Calculated properties

We ran HSE06 ΔSCF on r2SCAN+rVV10 geometries on a surface Zr atom (bonded to 6 O, and to S of the adsorbate; 1.3 Å below the adsorbate-free surface's top heavy atom) beside intact adsorbed BuSH on hydroxyl-covered monoclinic ZrO2(-111) with a bridging OH density of 4.5 × 10¹⁴ cm⁻² (coverage 0.75 per nm²) (remark: its lab check passed, but had no case like this; at best metastable, as a reacted form is lower; a bond of the surface opens; less sure for a transition metal in a compound) and found that its Zr 3d5/2 chemical shift referenced to the substrate's own Zr 3d5/2 line is 0.17 eV.